Simulation summary

gaseous HfBr4 (partial pressure 10 Pa in 100 Pa of N2) was studied in unimolecular rate theory on r2SCAN-D4//PBE0-D3(BJ) (remark: the same calculation in ωB97M-V missed its lab check on main-group rates), where its log10 of an upper bound on the total one-step unimolecular decomposition rate in s⁻¹ (100 °C) equals -43.5, its log10 of an upper bound on the total one-step unimolecular decomposition rate in s⁻¹ (200 °C) equals -30.7, its log10 of an upper bound on the total one-step unimolecular decomposition rate in s⁻¹ (300 °C) equals -22.6 and its log10 of an upper bound on the total one-step unimolecular decomposition rate in s⁻¹ (400 °C) equals -17.0.

gaseous Ta(NEtMe)2⁺ (triplet, rearranged, cation of: bis(ethylmethylamido)tantalum) was studied in ωB97X-D3(BJ) (remark: a ground state's spin is unsure), where its Hirshfeld charge on the Ta atom equals 0.58 e and its Hirshfeld spin population on the Ta atom equals 1.80.